First-principles data

- BaAlGeH (space group P3m1): PBEsol electron band mass 0.25 m₀
- Sc2Ti2O7 (space group C2/m), biaxial ε∥ = +1.5%, (010) plane: r2SCAN electron band mass 3.42 m₀
- Bi4Ti3O12 (BIT) (space group C2/m), external pressure of 8 GPa: optB88-vdW electron band mass 0.60 m₀
- LiCuS (space group P63/mmc), +3% biaxial strain parallel to (0001), zero out-of-plane strain: PBEsol electron band mass 0.11 m₀
- rutile (titanium(IV) oxide), biaxial ε∥ = +1.2%, (110) plane: PBEsol (remark: doubtful) electron band mass 0.88 m₀; vs observed: unstrained TiO2 (anatase, I41/amd): electron mass = 1 m_e (smallest effective mass, slightly oxygen-deficient)
- YAl2BN4 (space group Pm), on the lattice of ScAl2BN4: PBE electron band mass 0.65 m₀
- MgCd2O3 (space group P3m1): revTPSS (remark: doubtful: the gap is so narrow that the bands may be inverted) electron band mass 0.08 m₀
- Ag2TaNbO6 (space group P4/m): mBJ electron band mass 0.56 m₀
- CsInCl4 (space group P42/nmc): PBE electron band mass 0.61 m₀
- ZnSnO2 (space group P4mm): LDA electron band mass 0.47 m₀
- ordered Sc0.5Al0.5N (space group P3m1), external pressure of 15 GPa: r2SCAN electron band mass 0.53 m₀
- Sc2AlGa3N6 (space group P2/m): r2SCAN electron band mass 0.26 m₀
- TaNbO5 (space group P2/m): PBEsol (remark: doubtful) electron band mass 0.65 m₀
- Pb5S2Se2Te (space group I4mm): PBE electron band mass 0.54 m₀
- ordered Sn0.5Si0.5O2 (space group P63): rSCAN electron band mass 0.59 m₀
- Sn3SiGe5C9 (space group P31m), +1% biaxial strain in the (0001) plane: PBEsol electron band mass 0.32 m₀